Calculated properties

Measurements on AgInS2 (chalcopyrite, I-42d) find a density of 5 g/cm³ (low-temperature form). With DFT-r2SCAN, we obtain for silver indium sulfide (AgInS2) (P2_1/m, no. 11) a volumetric mass density of 5.24 g/cc, an energy above the lowest-energy combination of other phases of 42 meV atom⁻¹ and a cohesion energy of 3.33 eV atom⁻¹.
Calculations on CrSn3P4 (R-3m, no. 166) with r2SCAN+rVV10 yield a volumetric mass density of 5.62 g/cc, an energy above the lowest-energy combination of other phases of 134 meV atom⁻¹, a cohesion energy of 3.62 eV atom⁻¹ and an electronic DOS g(EF) of 0.33 per eV per atom.
Calculations on Ni6Ir (P-1) with DFT-r2SCAN yield a volumetric mass density of 11.55 g/cc, an energy above the lowest-energy combination of other phases of 1 meV atom⁻¹, a cohesion energy of 5.01 eV atom⁻¹ and an electronic DOS g(EF) of 0.99 per eV per atom.
With DFT-r2SCAN, we obtain for MnCr5N3 (Cm) a volumetric mass density of 6.29 g/cc, an energy above the lowest-energy combination of other phases of 136 meV atom⁻¹, a cohesion energy of 4.33 eV atom⁻¹ and an electronic DOS g(EF) of 0.41 per eV per atom.